According to r2SCAN meta-GGA, MgGa$_8$ [I4/mmm, no. 139] (remark: elastically unstable) has an elastic constant C$_{11}$ of 45.6 GPa, an elastic constant C$_{12}$ of 68.3 GPa, an elastic constant C$_{13}$ of 52.0 GPa, an elastic constant C$_{33}$ of 74.1 GPa, an elastic constant C$_{44}$ of 4.8 GPa and an elastic constant C$_{66}$ of -4.2 GPa.
According to r2SCAN meta-GGA, MgRuRh6 [P4/mmm] has an elastic constant C$_{11}$ of 379 GPa, an elastic constant C$_{12}$ of 174 GPa, an elastic constant C$_{13}$ of 168 GPa, an elastic constant C$_{33}$ of 357 GPa, an elastic constant C$_{44}$ of 156 GPa and an elastic constant C$_{66}$ of 181 GPa.